Computed values

Ba2OTe (P4/nmm), (001) biaxial strain, ε = -2%
functional: GAM
energy at which optical absorption first reaches 10 per micrometre: 2.807 eV
spectral reflectance at 589 nm: 21.78 %
optical constant n at 589 nm: 2.748
imaginary part of the refractive index at 589 nm: 0.065
optical constant n at 193 nm: 1.214
imaginary part of the refractive index at 193 nm: 1.705

KNbO3 (Pm-3m), [001] axis strained uniaxially by +2%
functional: r2SCAN meta-GGA
energy at which optical absorption first reaches 10 per micrometre: 2.759 eV
spectral reflectance at 589 nm: 20.52 %
optical constant n at 589 nm: 2.657
imaginary part of the refractive index at 589 nm: 0.000
optical constant n at 193 nm: 1.533
imaginary part of the refractive index at 193 nm: 0.584
expt.: unstrained KNbO3 (Amm2): refractive index = 2.2 (single crystal, at 633 nm)

thortveitite-type Mg2As2O7 (C2/m), [010] axis strained uniaxially by -1%
functional: HSE06 hybrid DFT
energy at which optical absorption first reaches 10 per micrometre: 6.552 eV
spectral reflectance at 589 nm: 6.726 %
optical constant n at 589 nm: 1.700
imaginary part of the refractive index at 589 nm: 0.000
optical constant n at 193 nm: 2.030
imaginary part of the refractive index at 193 nm: 0.126

KCO2H (Cmcm), (100) biaxial strain, ε∥ = +2%, ε⊥ = 0
functional: r2SCAN meta-GGA
energy at which optical absorption first reaches 10 per micrometre: 6.016 eV
spectral reflectance at 589 nm: 4.575 %
optical constant n at 589 nm: 1.544
imaginary part of the refractive index at 589 nm: 0.000
optical constant n at 193 nm: 1.993
imaginary part of the refractive index at 193 nm: 0.653